Calculated properties

Calculations on beta-NaFeO2-type LiGaS2 (bands: hse06, direction: fastest, kelvin: 300, field: 100, length: 50, height: 0.55) with ensemble Monte Carlo (on r2SCAN's valleys corrected by HSE06, with an input set by hand) (remark: with an input chosen by hand) yield an average electron velocity over the first 50 nm at 100 kV/cm of 0.99 10⁷ cm/s and a Monte Carlo electron mobility along the field of 200 cm²/Vs.
Calculations on ordered ZnTe0.5S0.5 in No. 8 with ensemble Monte Carlo (on r2SCAN's valleys corrected by HSE06) yield an average electron velocity over the first 50 nm at 100 kV/cm of 2.62 10⁷ cm/s and an electron drift velocity under an applied field of 100 kV/cm of 1.09 10⁷ cm/s.
Calculations on Zn5SeS4 in I-4 (bands: hse06, direction: fastest, kelvin: 300, field: 100, length: 50) with ensemble Monte Carlo (on r2SCAN's valleys corrected by HSE06) yield an average electron velocity over the first 50 nm at 100 kV/cm of 2.32 10⁷ cm/s and a Monte Carlo electron mobility along the field of 550 cm²/Vs.
Calculations on Cu2GaAlSe2S2 in C2 with ensemble Monte Carlo (on r2SCAN's valleys corrected by HSE06) yield an average electron velocity over the first 50 nm at 100 kV/cm of 2.60 10⁷ cm/s and an electron drift velocity under an applied field of 100 kV/cm of 1.11 10⁷ cm/s.
With ensemble Monte Carlo (on r2SCAN's valleys corrected by HSE06), we obtain for NaZn2GaSe4 in No. 121 an average electron velocity over the first 50 nm at 100 kV/cm of 2.64 10⁷ cm/s and an electron drift velocity under an applied field of 100 kV/cm of 1.02 10⁷ cm/s.
Calculations on MgZn2S3 in No. 36 (bands: hse06, direction: fastest, kelvin: 300, field: 100, length: 50, mass: 0.23, screening: 0.089) with ensemble Monte Carlo (on r2SCAN's valleys corrected by HSE06, with an input set by hand) (remark: with an input chosen by hand) yield an average electron velocity over the first 50 nm at 100 kV/cm of 1.42 10⁷ cm/s and a Monte Carlo electron mobility along the field of 280 cm²/Vs.
With ensemble Monte Carlo (on r2SCAN's valleys corrected by HSE06), we obtain for HgBeS2 in No. 122 an average electron velocity over the first 50 nm at 100 kV/cm of 1.47 10⁷ cm/s and an electron drift velocity under an applied field of 100 kV/cm of 1.53 10⁷ cm/s.
Calculations on CuMg2InS4 in No. 31 (bands: hse06, direction: fastest, kelvin: 300, field: 100, length: 50) with ensemble Monte Carlo (on r2SCAN's valleys corrected by HSE06) yield an average electron velocity over the first 50 nm at 100 kV/cm of 1.86 10⁷ cm/s and a Monte Carlo electron mobility along the field of 500 cm²/Vs.
Calculations on Cu2MgSnSe4 in No. 82 with ensemble Monte Carlo (on r2SCAN's valleys corrected by HSE06) yield an average electron velocity over the first 50 nm at 100 kV/cm of 2.70 10⁷ cm/s and an electron drift velocity under an applied field of 100 kV/cm of 0.60 10⁷ cm/s.
With ensemble Monte Carlo (on r2SCAN's valleys corrected by HSE06), we obtain for zinc-blende ZnSe (bands: hse06, direction: fastest, kelvin: 300, field: 100, length: 50) an average electron velocity over the first 50 nm at 100 kV/cm of 3.42 10⁷ cm/s and a Monte Carlo electron mobility along the field of 870 cm²/Vs.
Calculations on AgZn2GaSe4 in I-42m with ensemble Monte Carlo (on r2SCAN's valleys corrected by HSE06) yield an average electron velocity over the first 50 nm at 100 kV/cm of 3.68 10⁷ cm/s and an electron drift velocity under an applied field of 100 kV/cm of 0.68 10⁷ cm/s.